First-principles data

ScNb3C4 (space group Pm-3m)
functional: r²SCAN
crystallographic density D$_x$: 6.77 g/cc
energy above the lowest-energy combination of other phases: 20 meV/atom
cohesive energy: 7.43 eV/atom
Fermi-level density of states: 0.29 per eV per atom

hexagonal BaPtBi (space group P$\bar{6}$m2, No. 187)
functional: r²SCAN+rVV10
crystallographic density D$_x$: 9.75 g/cc
cohesive energy: 4.50 eV/atom
Fermi-level density of states: 0.65 per eV per atom